Simulation summary

r2SCAN run on Zr4Rh3Pd (No. 6) finished: average partial charge on zirconium by Bader partitioning = 1.59 e, average partial charge on rhodium by Bader partitioning = -1.63 e, average partial charge on palladium by Bader partitioning = -1.46 e
r2SCAN+rVV10 run on MgHgTe2 (No. 160) finished: average partial charge on magnesium by Bader partitioning = 1.60 e, average partial charge on mercury by Bader partitioning = 0.18 e, average partial charge on tellurium by Bader partitioning = -0.89 e
r2SCAN run on body-centered cubic Nb finished: average partial charge on niobium by Bader partitioning = 0.00 e
r2SCAN+rVV10 run on Sr4AsSe2Cl (No. 139) finished: average partial charge on strontium by Bader partitioning = 1.48 e, average partial charge on arsenic by Bader partitioning = -2.01 e, average partial charge on selenium by Bader partitioning = -1.52 e, average partial charge on chlorine by Bader partitioning = -0.90 e
r2SCAN run on Ti2PdAl8 (P4/mmm) finished: average partial charge on titanium by Bader partitioning = 0.91 e, average partial charge on palladium by Bader partitioning = -3.66 e, average partial charge on aluminum by Bader partitioning = 0.23 e
r2SCAN+U run on Ba2Nb3WO12 (R-3m) finished: average partial charge on barium by Bader partitioning = 1.67 e, average partial charge on niobium by Bader partitioning = 2.91 e, average partial charge on tungsten by Bader partitioning = 2.95 e, average partial charge on oxygen by Bader partitioning = -1.25 e
r2SCAN+rVV10 run on La4GaSe3 (No. 221) finished: average partial charge on lanthanum by Bader partitioning = 1.51 e, average partial charge on gallium by Bader partitioning = -1.59 e, average partial charge on selenium by Bader partitioning = -1.48 e
r2SCAN+U run on Ba2Ni(BO3)2 (No. 166) finished: average partial charge on barium by Bader partitioning = 1.60 e, average partial charge on nickel by Bader partitioning = 1.41 e, average partial charge on boron by Bader partitioning = 2.38 e, average partial charge on oxygen by Bader partitioning = -1.56 e
r2SCAN run on Ba2EuUO6 (No. 14) finished: average partial charge on barium by Bader partitioning = 1.57 e, average partial charge on europium by Bader partitioning = 1.92 e, average partial charge on uranium by Bader partitioning = 2.81 e, average partial charge on oxygen by Bader partitioning = -1.31 e
r2SCAN+rVV10 run on In4As3Te (No. 121) finished: average partial charge on indium by Bader partitioning = 0.75 e, average partial charge on arsenic by Bader partitioning = -0.78 e, average partial charge on tellurium by Bader partitioning = -0.67 e
r2SCAN+rVV10 run on CsAg2ClF2 (No. 11) finished: average partial charge on cesium by Bader partitioning = 0.90 e, average partial charge on silver by Bader partitioning = 0.58 e, average partial charge on chlorine by Bader partitioning = -0.52 e, average partial charge on fluorine by Bader partitioning = -0.77 e
r2SCAN run on NiRuZnGe (F-43m) finished: average partial charge on nickel by Bader partitioning = -0.08 e, average partial charge on ruthenium by Bader partitioning = -0.56 e, average partial charge on zinc by Bader partitioning = 0.43 e, average partial charge on germanium by Bader partitioning = 0.21 e
r2SCAN+rVV10 run on Tl5Te2I (I4/mcm) finished: average partial charge on thallium by Bader partitioning = 0.42 e, average partial charge on tellurium by Bader partitioning = -0.75 e, average partial charge on iodine by Bader partitioning = -0.58 e
r2SCAN run on CaIn5 (No. 71) finished: average partial charge on calcium by Bader partitioning = 1.32 e, average partial charge on indium by Bader partitioning = -0.26 e
r2SCAN+rVV10 run on C15H16N4O2 (Cc) finished: average partial charge on carbon by Bader partitioning = 0.39 e, average partial charge on hydrogen by Bader partitioning = 0.12 e, average partial charge on oxygen by Bader partitioning = -1.26 e, average partial charge on nitrogen by Bader partitioning = -1.31 e
r2SCAN run on ScHfNi2Ga4 (No. 38) finished: average partial charge on scandium by Bader partitioning = 1.55 e, average partial charge on hafnium by Bader partitioning = 1.54 e, average partial charge on nickel by Bader partitioning = -0.90 e, average partial charge on gallium by Bader partitioning = -0.32 e
r2SCAN+rVV10 run on In15Bi4Sb (No. 123) finished: average partial charge on indium by Bader partitioning = 0.11 e, average partial charge on bismuth by Bader partitioning = -0.29 e, average partial charge on antimony by Bader partitioning = -0.52 e
r2SCAN run on SrCa2Ag2Al7 (No. 166) finished: average partial charge on strontium by Bader partitioning = 1.34 e, average partial charge on calcium by Bader partitioning = 1.28 e, average partial charge on silver by Bader partitioning = -1.28 e, average partial charge on aluminum by Bader partitioning = -0.19 e
r2SCAN run on Hf4VSn3 (No. 140) finished: average partial charge on hafnium by Bader partitioning = 1.00 e, average partial charge on vanadium by Bader partitioning = 0.57 e, average partial charge on tin by Bader partitioning = -1.52 e
r2SCAN+U+rVV10 run on In2TiCl5 (No. 8) finished: average partial charge on indium by Bader partitioning = 0.81 e, average partial charge on titanium by Bader partitioning = 1.88 e, average partial charge on chlorine by Bader partitioning = -0.70 e
r2SCAN run on Ti2MoNi (No. 123) finished: average partial charge on titanium by Bader partitioning = 1.20 e, average partial charge on molybdenum by Bader partitioning = -1.08 e, average partial charge on nickel by Bader partitioning = -1.31 e
r2SCAN run on Li3BaReN3 (No. 148) finished: average partial charge on lithium by Bader partitioning = 0.87 e, average partial charge on barium by Bader partitioning = 1.29 e, average partial charge on rhenium by Bader partitioning = 1.20 e, average partial charge on nitrogen by Bader partitioning = -1.70 e
r2SCAN run on La3Pd8Cu (No. 160) finished: average partial charge on lanthanum by Bader partitioning = 1.51 e, average partial charge on palladium by Bader partitioning = -0.55 e, average partial charge on copper by Bader partitioning = -0.14 e
r2SCAN+rVV10 run on Sr2GeTe2S2 (No. 11) finished: average partial charge on strontium by Bader partitioning = 1.54 e, average partial charge on germanium by Bader partitioning = 0.88 e, average partial charge on tellurium by Bader partitioning = -0.82 e, average partial charge on sulfur by Bader partitioning = -1.16 e
r2SCAN+U run on TlAg2CeBr6 (No. 146) finished: average partial charge on thallium by Bader partitioning = 0.72 e, average partial charge on silver by Bader partitioning = 0.54 e, average partial charge on cerium by Bader partitioning = 2.00 e, average partial charge on bromine by Bader partitioning = -0.63 e
r2SCAN+rVV10 run on Bi2Te3-type In2Te3 finished: average partial charge on indium by Bader partitioning = 0.85 e, average partial charge on tellurium by Bader partitioning = -0.57 e
r2SCAN run on CaLa3Rh8 (No. 160) finished: average partial charge on calcium by Bader partitioning = 1.33 e, average partial charge on lanthanum by Bader partitioning = 1.38 e, average partial charge on rhodium by Bader partitioning = -0.68 e
r2SCAN run on Mg3RuPd2Sn3 (No. 189) finished: average partial charge on magnesium by Bader partitioning = 1.60 e, average partial charge on ruthenium by Bader partitioning = -1.27 e, average partial charge on palladium by Bader partitioning = -1.47 e, average partial charge on tin by Bader partitioning = -0.19 e
r2SCAN run on Sc3Zr3MnAs2 (No. 189) finished: average partial charge on scandium by Bader partitioning = 1.40 e, average partial charge on zirconium by Bader partitioning = 0.72 e, average partial charge on manganese by Bader partitioning = -2.37 e, average partial charge on arsenic by Bader partitioning = -2.00 e
r2SCAN+rVV10 run on NiPSe3 (No. 12) finished: average partial charge on nickel by Bader partitioning = 0.68 e, average partial charge on phosphorus by Bader partitioning = 0.38 e, average partial charge on selenium by Bader partitioning = -0.35 e
r2SCAN run on CsNbMoO6 (No. 143) finished: average partial charge on cesium by Bader partitioning = 0.93 e, average partial charge on niobium by Bader partitioning = 2.79 e, average partial charge on molybdenum by Bader partitioning = 2.82 e, average partial charge on oxygen by Bader partitioning = -1.09 e
r2SCAN+rVV10 run on C3H2F3N3S (No. 14) finished: average partial charge on carbon by Bader partitioning = 1.17 e, average partial charge on hydrogen by Bader partitioning = 0.51 e, average partial charge on nitrogen by Bader partitioning = -0.94 e, average partial charge on sulfur by Bader partitioning = 0.31 e, average partial charge on fluorine by Bader partitioning = -0.67 e